First-principles data

* Mo6SbS8 [R-3], (10-11) surface, ending in S over MoS: r²SCAN E_vac − EF 5.25 eV
* B2 ScMg [Pm-3m], (100) surface, ending in Mg over Sc: r²SCAN E_vac − EF 3.48 eV
* hexagonal LaIr5(0001) [P6/mmm], top layer 3 Ir, then LaIr2: r²SCAN E_vac − EF 5.38 eV
* tetragonal BaCu9Ge4(110) [I4/mcm], top layer Ba, then CuGe: r²SCAN E_vac − EF 2.02 eV
* orthorhombic Fe5Ga3(010) [Cmmm], top layer Fe3Ga, then Ga: r²SCAN E_vac − EF 4.40 eV
* Ti6Mn5Si [Pmmn], (001) surface, ending in 2 Ti over 2 Mn: r²SCAN E_vac − EF 4.44 eV
* tetragonal copper zinc tin sulphide (Cu2ZnSnS4) [I-4], (110)-oriented surface, top layer CuSnS2, then S: r²SCAN E_vac − EF 5.35 eV; vs measured: Cu2ZnSnS4 (I-4): work function = 4.68 eV (single crystal, slight residual surface contamination, XPS)
* hexagonal TaCr2(10-11) [P63/mmc], top layer a half-occupied layer of Ta, then TaCr: r²SCAN E_vac − EF 4.10 eV
* tetragonal YSc4Zn5(110) [P4/mmm], top layer YSc4Zn5, then YSc4Zn5: r²SCAN E_vac − EF 3.82 eV
* tetragonal Sc2Mg2PtAuZn2(001) [P-4m2], top layer a half-occupied layer of AuZn, then ScMg: r²SCAN E_vac − EF 4.00 eV
* shandite Rh3Sn2S2 [R-3m], (0001) surface, ending in half a plane of Sn over S: r²SCAN E_vac − EF 4.76 eV
* hexagonal Hf5Si3N(11-22) [P63/mcm], top layer Si, then 2 Hf: r²SCAN E_vac − EF 3.77 eV
* cubic Na11Li5Ba14N6(100) [F-43m], top layer N, then 4 Ba: r²SCAN E_vac − EF 2.10 eV
* Ca6Ag16N [Im-3m], (110) surface, ending in half a plane of Ag over 4 Ag: r²SCAN E_vac − EF 3.89 eV
* hexagonal Zr5Pb3S(10-10) [P63/mcm], top layer Pb, then Zr: r²SCAN E_vac − EF 4.26 eV
* antiperovskite Sc3InC(110), top layer 2 Sc, then ScInC: r²SCAN E_vac − EF 2.94 eV
* orthorhombic PuTe3(010) [Cmcm], top layer 2 Te, then Pu: r2SCAN+rVV10 E_vac − EF 5.04 eV
* orthorhombic MnPd7(110) [Cmmm], top layer a half-occupied layer of Pd, then Pd, Pd, Pd and Mn: r²SCAN E_vac − EF 4.78 eV
* monoclinic Sr6FeIr2O12(110) [C2/m], top layer Sr, then O and FeO: r²SCAN E_vac − EF 3.07 eV
* CaBe2Ge2-type YIr2Si2(101), top layer a half-occupied layer of Y, then IrSi: r²SCAN E_vac − EF 3.71 eV
* SrPdP [P63/mmc], (10-12) surface, ending in PdP over 2 Sr: r²SCAN E_vac − EF 3.64 eV
* CaCu5-type LaCu5(10-11) [P6/mmm], top layer a half-occupied layer of Cu, then LaCu2: r²SCAN E_vac − EF 3.13 eV
* monoclinic Tb4Fe3B6(001) [C2/m], top layer Fe, then 2 Tb: r²SCAN E_vac − EF 3.44 eV
* TiW3 [Immm], (001) surface, ending in W over W: r²SCAN E_vac − EF 5.00 eV
* hexagonal ScRuGe(11-21) [P-62m], top layer RuGe, then Sc: r²SCAN E_vac − EF 4.22 eV
* rhombohedral Cu2MnTi3S8(01-12) [R-3m], top layer MnTiS4, then Cu: r²SCAN E_vac − EF 5.46 eV
* cubic manganese gallium nitride (Mn3GaN) [Pm-3m], (111)-oriented surface, top layer Mn3Ga, then N: r²SCAN E_vac − EF 4.36 eV
* orthorhombic MgPd5(001) [Cmmm], top layer 3 Pd, then MgPd2: r²SCAN E_vac − EF 4.98 eV
* tetragonal SmSbTe(100) [P4/nmm], top layer a half-occupied layer of SmSbTe, then SmSbTe: r2SCAN+rVV10 E_vac − EF 4.26 eV
* tetragonal Zr6CON(001) [P42nm], top layer Zr2N, then Zr2C: r²SCAN E_vac − EF 3.04 eV
* CsCl-type LaHg(111) [Pm-3m], top layer Hg, then La: r²SCAN E_vac − EF 3.47 eV
* tetragonal Zr2Au2In(100) [P4/mbm], top layer a half-occupied layer of In, then Au: r²SCAN E_vac − EF 4.54 eV